DFT results

| Compound | Space group | Case | Theory | Result |
|---|---|---|---|---|
| HgP₂ | Pna2₁, no. 33 | - | HSE06 + SOC | thermoelectric power of the undoped crystal at 900 K with density-of-states scattering 48 μV/K |
| PtGaCrO₆ | P4₂nm, no. 102 | evaluated at temperature T = 300 K | r2SCAN meta-GGA | cubic-to-harmonic force ratio in percent at classical thermal displacements 13; four-phonon scattering as a percentage of all scattering of heat-carrying phonons 3; percent of lattice heat conduction due to interband phonon tunneling 1 |